We ran DFT-PBE on W2O3S3 [Cmmm] (remark: doubtful: it includes the strain energy of another functional's geometry) and found that its heat of formation is -1.0 eV atom⁻¹.

We ran DFT-PBEsol on Ta2WMoAl12 [Pmmm] (+4.5% shear strain between [001] and [010]) and found that its average distance from each atom to its closest neighbor is 2.692 Å, its shortest W–neighbor distance in the first coordination shell is 2.694 Å and its longest W–neighbour distance in the first coordination sphere is 2.881 Å.

We ran SevenNet-l3i5 (machine-learned potential) on cubic TiVC₂ [Fd-3m] and found that its shear sound speed (polycrystalline) is 5.427 km s⁻¹ and its θD from elastic constants is 845.2 K.

We ran DFT-PBE on half-Heusler HfPtGe [F-43m] and found that its bulk elastic modulus is 150 GPa.

We ran DFT-PBEsol on a sheet of MoS2 (-1% biaxial strain in its plane) and found that its average distance from each atom to its closest neighbor is 2.392 Å, its thickness excluding van der Waals radii is 3.467 Å, its shortest S–neighbor distance in the first coordination shell is 2.367 Å and its longest S–neighbour distance in the first coordination sphere is 2.477 Å.

We ran r2SCAN+rVV10 on trigonal SrAl₂Si₂ [P-3m1] (remark: doubtful: it includes the strain energy of another functional's geometry) and found that its heat of formation is -0.4 eV atom⁻¹.

When AlTaO4 [C2/m] (-1% biaxial strain in the (001) plane) is calculated with DFT-PBEsol, the elastic strain energy is 3.269 meV/atom and the mean biaxial stress (tension positive) is -4.160 GPa.

When tetragonal HfRuN₂ [P4/mmm] is calculated with DFT-PBEsol (remark: doubtful), the heat of formation is -0.8 eV atom⁻¹.

When tetragonal NiCuAl₂ [P4/mmm] (+2% biaxial strain in the (001) plane) is calculated with DFT-PBE, the cell volume per atom is 13 Å³/atom.

When rhombohedral Li₂ZrWO₆ [R3] (-1.5% biaxial strain in the (0001) plane, other dimensions held) is calculated with MACE-MPA-0 (machine-learned potential), the elastic strain energy is 4.208 meV/atom and the mean biaxial stress (tension positive) is -4.098 GPa.

We ran DFT-PBE on Ba2Hf2N3Cl3 [P-4m2] (remark: doubtful: the gap is so narrow that the bands may be inverted) and found that its orientationally averaged effective hole mass (harmonic average) is 0.600 m0.

We ran DFT-PBE on open-framework Si (Si24) (-3% biaxial strain in the (100) plane) (remark: doubtful: the gap is so narrow that the bands may be inverted) and found that its conduction-band effective mass is 0.29 m0. As measured, unstrained Si (phase not stated) has an electron mass of 0.19 m_e (light electrons (smaller of two masses)).